Computed values

bare Rh(111), surface Rh atom (bonded to 9 Rh, and to Al of the adsorbate; level with the adsorbate-free surface's top heavy atom) beside intact adsorbed AlMe2Cl, coverage 1.01 per nm² by PBEsol ΔSCF on r2SCAN+rVV10 geometries (remark: its lab check passed, but had no case like this; partly dissociated, with a bond stretched by over 18%; at best metastable, as a reacted form is lower) → Fermi-referenced Rh 3d5/2 XPS binding energy calibrated to a single measured peak 306.79 eV, Rh 3d5/2 BE shift from the substrate signal -0.42 eV